1. AlH–acac bond cleavage in AlH(acac)*, leaving AlH* and acac*, on Rh(111), acac: acetylacetonate: harmonic transition-state theory on RPBE//rev-vdW-DF2 log10 of the forward rate constant in s⁻¹ at 200 °C -16.2, log10 of the forward rate constant in s⁻¹ at 300 °C -11.4, log10 of the forward rate constant in s⁻¹ at 400 °C -8.0, log10 of the reverse rate constant in s⁻¹ at 300 °C, per site at unit coverages 10.0
2. In-doped wurtzite AlN with In on 25% of cation sites, stress-free, one quasi-random Al36In12N48 cell, uniform polarization reversal through the layered hexagonal structure: DFT-r2SCAN (remark: not checked against measurements) ferroelectric switching energy barrier 340.5 meV per formula unit, energy of the switched state relative to the initial state, with the dopant sites unchanged 1.3 meV per formula unit, c-axis spontaneous polarization, half the polarization change on switching 127.3 μC/cm²
3. gaseous Mo(PF3)2, name: bis(trifluorophosphine)molybdenum: ωB97M-V//ωB97X-D3(BJ) (remark: not checked against measurements; a ground state's spin is unsure) first vertical ionization energy 7.56 eV, adiabatic ionization energy (AIE) 6.66 eV, EA_vert 1.26 eV, adiabatic electron affinity 1.65 eV
4. bare (0001)-oriented Ru, band of the B-F stretch of F bonded to B (one mode per cell) at the reacting site before the step F* + BF2* → BF3 (earlier: BF3 dissociates at its bond to F), 1.0 nm² cell: r2SCAN+rVV10 (remark: not checked against measurements) infrared band strength per cell for out-of-plane polarisation 110 km/mol
5. transition state of the gas-phase silylation Nb(N(CH3)2)5 + SiH4 → Nb(N(CH3)2)4(SiH3) + HN(CH3)2, singlet path: ωB97X-D3(BJ) Nb-N distance (breaking bond) 2.21 angstrom, bond order (Mayer) of the Nb–N bond undergoing cleavage 0.39, H-Si distance (breaking bond) 1.80 angstrom, bond order (Mayer) of the H–Si bond undergoing cleavage 0.50, Nb···Si separation in the nascent bond 3.05 angstrom, MBO(Nb···Si) for the bond being formed 0.42
6. the Σ13 (431)[-111] symmetric tilt grain boundary in rock-salt TiN: RPBE (remark: not checked against measurements) W_sep 1.69 J/m2
7. dissociative (e,2e) reaction of gas-phase Si(SiH3)F leading to neutral Si(SiH3) and the F⁺ ion: ωB97M-V//ωB97X-D3(BJ) (remark: not checked against measurements) reaction threshold energy from thermochemistry at 0 K 23.47 eV
8. P21/c Hf0.5Zr0.5O2 co-doped with 6.25% La and 3.12% Ti on the cation sublattice, charge-compensated by vacancies on 1.56% of O sites, stress-free, one quasi-random Zr15Hf14La2TiO63 cell: r2SCAN+rVV10 monoclinic angle β 98.6 degrees, crystal volume per cation-sublattice site 35.23 Å3
9. gas-phase ion-pair formation e⁻ + Sb2 → Sb⁺ + Sb⁻ + e⁻, parent molecule: diantimony: PBE0-D3(BJ)//ωB97X-D3(BJ) (remark: not checked against measurements; an atom's spin-orbit lowering may be too small) reaction threshold energy from thermochemistry at 0 K 10.44 eV
10. W adatom on freestanding perfect graphene, biaxially stretched by 2%: HSE06+rVV10 on r2SCAN+rVV10 geometries (remark: the same calculation in r2SCAN+rVV10 missed its lab check) maximum binding energy over all sites, relative to the free atom (positive = bound) 0.67 eV, penetration transition-state energy vs. free atom 4.56 eV
11. α-quartz silicon dioxide [P3_221], S substituting for O, charge +1, spin 1/2, about C1 symmetry, nucleus: O with 2 Si at 1.62 Å, 3.11 Å from the atom with the most spin: DFT-HSE06 ¹⁷O A-tensor eigenvalue of smallest magnitude -5.73 MHz, ¹⁷O HFC principal value Aii (second largest in magnitude) -5.76 MHz, largest-magnitude principal value of the ¹⁷O hyperfine tensor -15.9 MHz, core-polarisation term of the isotropic ¹⁷O HFCC 2.50 MHz
12. diplatinum silicide [I4/mmm], (110) surface plane, outer planes as cut: Pt2/Si/Pt2/Si at depths of 0.0/1.4/2.8/4.2 Å, axes: 4.0 × 4.0 × 6.0 Å: rev-vdW-DF2 (remark: not checked against measurements) WF 5.6 eV [lab value: Pt2Si (I4/mmm): work function 5.6 eV]
13. amorphous InGaZnO4 of low density (5.24 g/cm³), O atom (neighbours Ga at 1.86 Å (which has 4 O), In at 2.03 Å (4 O), Zn at 2.14 Å (4 O); 2.02 Å from the defect) at an O vacancy holding one H (charge +1; as H on metal; the missing O was bonded to 1 In, 2 Ga and 1 Zn; nearest metals Ga at 2.0 Å, Ga at 2.0 Å, Zn at 2.1 Å, In at 2.4 Å and Zn at 3.7 Å): DFT-r2SCAN (remark: not checked against measurements; a learned potential made the glass; the structure isn't a minimum in HSE06; without the cell's charged background, about 0.2 eV higher per unit of positive charge; with the core hole its sign may differ) initial-state contribution to the O 1s binding energy shift from the average over O atoms in the defect-free film 0.00 eV, O 1s binding energy shift in the initial-state approximation, relative to the same atom without the defect 0.81 eV
14. CH3CHCH2 adsorbed on Si-terminated CoSi2(111): rev-vdW-DF2 adsorption zero-point energy difference, adsorbed minus free state 0.03 eV, Bader charge on the adsorbate (net) -0.55 e, adsorption-induced work function shift Δφ for a surface area of 1.12 nm² per adsorbate -0.70 eV, highest harmonic vibrational frequency of the adsorbate 3011 cm-1
15. Lu-Nb co-doped m-HfO2 (P21/c), 6.25 cat% Lu and 6.25 cat% Nb, stress-free, one quasi-random Hf28Lu2Nb2O64 cell: HSE06 on r2SCAN+rVV10 geometries (remark: not checked against measurements) computed band-gap energy (counting any defect levels) 4.6 eV
16. neutral Si–O bond hydrolysis in Si(OH)3–OSiH3 (SiO2 cluster model) in water, 6 further explicit waters, in pure water, associative path: r2SCAN-D4/SMD//B3LYP-D4 (remark: this method missed its lab check) Gibbs free energy barrier at 25 °C (largest rise from the reactants or any preceding minimum) 67.3 kJ mol⁻¹, log10 of the pseudo-first-order Eyring rate constant per bond in s⁻¹ at 25 °C in pure water 1.0
17. the gas-phase dissociation CdH2 → CdH + H: r2SCAN-D4//ωB97X-D3(BJ) (remark: not checked against measurements) D_0 2.96 eV
18. two-atom system of uncharged Rb and Au in free space, lowest electronic state found, classical scattering by the repulsive part of the potential, Rb striking Au at rest, by laboratory energy: scalar-relativistic r2SCAN (remark: not checked against measurements) elastic stopping cross section at 143 eV 313 eV Å², elastic stopping cross section at 430 eV 611 eV Å², elastic stopping cross section at 1434 eV 1170 eV Å², elastic stopping cross section at 4302 eV 1930 eV Å²
19. isolated slab with 6 metal-atom layers built from bulk ferroelectric Pca21 ZrO2 in the (001) orientation, polar axis c, 1×2 cell, with 1 × (OH⁻ added on the positive face and H⁺ added on the negative face) per 53 Å² cell: one-shot HSE06 on r2SCAN+rVV10 orbitals and geometries (remark: not checked against measurements) bulk energy of the parent phase with respect to monoclinic P21/c bulk 62.4 meV per cation
20. Pt [Fm-3m], Mg on Pt's site next to a vacancy of Pt, in the lowest form on its migration path: RPBE (remark: a rival form or path lies close; the same calculation in PBEsol missed its lab check) defect relaxation volume -7.1 Å3
21. reaction AlH3* + CuCl* → AlH3Cl* + Cu* on Cu(111): optB88-vdW//rev-vdW-DF2 (remark: the same calculation in rev-vdW-DF2 missed its lab check; a lower path, on which other bonds change too, may exist; further bonds break past the saddle) activation barrier from reactants adsorbed at infinite separation 0.22 eV
22. bare (110) face of molybdenum, hexamethyldisilazane adsorbed, 1.12 nm² cell: RPBE//r2SCAN+rVV10 (remark: not checked against measurements) adsorption energy of the intact molecule, negative when bound 0.94 eV
23. aluminium arsenide [F-43m], twin lamella three spacings thick on (111), both faces together: DFT-r2SCAN (remark: not checked against measurements) fault energy per unit area 24.0 mJ/m², unrelaxed fault energy 24.9 mJ/m²
24. the gas-phase ion-pair formation e⁻ + SnHMe3 → SnMe3⁺ + H⁻ + e⁻: B2GP-PLYP-D3(BJ)//ωB97X-D3(BJ) (remark: not checked against measurements) reaction threshold energy from thermochemistry at 0 K 8.94 eV
25. single Ir adatom on the W(211) surface: transition-state theory on r2SCAN+rVV10 with PBEsol's prefactor (remark: this method missed its lab check on barriers; the program warned about an electronic state; the slab's magnetism may be an artefact) hopping rate per path in the easiest direction at 25 °C 1.4 s⁻¹, hopping rate per path in the easiest direction at 100 °C 370 s⁻¹, hopping rate per path in the easiest direction at 250 °C 210000 s⁻¹, hopping rate per path in the easiest direction at 400 °C 7.2e+06 s⁻¹
26. glassy Si4O5N2, reaction Si-N + NH3 → Si-NH2 + H-N of one molecule with one Si-N bond, at one 1.71 Å bond picked as typical, with the attacked Si bonded to 1 O and 3 N, and the leaving N to 3 Si at angles of 113° and 119° to the bond: r2SCAN+rVV10 (remark: a learned potential made the glass) computed gamma-point energy gap of the simulation cell before exposure to the molecule 4.91 eV, computed Γ–Γ gap of the periodic cell at the reactant-complex geometry 4.67 eV
27. gas-phase reaction Ru(cyclo[CHCHCHCHN])(EtCp) + SiH(NH2)3 → RuH(EtCp) + Si(NH2)3(cyclo[NCHCHCHCH]), second reactant: a molecular model of a hydride on nitride; surface modeled: silicon nitride: ωB97M-V//ωB97X-D3(BJ) (remark: not checked against measurements) H(products) − H(reactants) at 298 K 188.0 kJ mol⁻¹, ΔG of reaction at 100 °C and 1 bar 178.6 kJ mol⁻¹, ΔG of reaction at 200 °C and 1 bar 176.2 kJ mol⁻¹, ΔG of reaction at 300 °C and 1 bar 173.8 kJ mol⁻¹, ΔG of reaction at 400 °C and 1 bar 171.3 kJ mol⁻¹
28. second transition state for Sn–O bond breaking in SnO2 wet etching by aqueous F⁻ (cluster model Sn(OH)3-OSn(OH)3), no further explicit waters, etchant at 1 mol/L, a path on which the metal first binds the new group; at this point: Sn-O breaks: ωB97M-V/SMD//B3LYP-D4 Wiberg bond order between the central Sn and the leaving O 0.06, central Sn atomic charge (IAO) 2.03 e, IAO atomic charge on the departing O atom -1.10 e
29. the gas-phase dissociative electron attachment e⁻ + InCl(NMe2) → In(NMe2)⁻ + Cl: CCSD(T)//ωB97X-D3(BJ) (remark: not checked against measurements) reaction threshold energy from thermochemistry at 0 K 2.18 eV
30. gas-phase dissociative ionization e⁻ + Hf(tBu)(OMe)3 → Hf(tBu)(OMe)2⁺ + OCH3 + 2 e⁻: r2SCAN-D4//ωB97X-D3(BJ) (remark: not checked against measurements) reaction threshold energy from thermochemistry at 0 K 10.58 eV
31. loss of the acac ligand from Al(acac)I2* yielding AlI2* + acac* on the Al/Sc termination of Al3Sc(111), acac: acetylacetonate: harmonic transition-state theory on RPBE//rev-vdW-DF2 log10 of the forward rate constant in s⁻¹ at 200 °C 8.5, log10 of the forward rate constant in s⁻¹ at 300 °C 9.4, log10 of the forward rate constant in s⁻¹ at 400 °C 10.1, log10 of the reverse rate constant in s⁻¹ at 300 °C, per site at unit coverages 7.9, common logarithm of the reaction probability per molecule striking the surface from the gas at 300 °C -9.7
32. L10 TiAl(111) roughened by 0.5 monolayer of its own atoms on random lattice sites, mean of 2 samples, 111 Å² surface cell: r2SCAN + Boltzmann transport (remark: this method missed its lab check on pure metals; a lower electronic state was found but not used) 1 − p, with p the Fuchs specularity parameter (0 for specular reflection) 0.873, surface-scattering contribution to the resistivity–thickness product per surface, thick-film limit, averaged over current directions 15.93 μΩ cm nm, one surface's contribution to (ρ − ρ0)d in a thick film with current along [1-10] 12.41 μΩ cm nm, one surface's contribution to (ρ − ρ0)d in a thick film with current along [11-2] 19.45 μΩ cm nm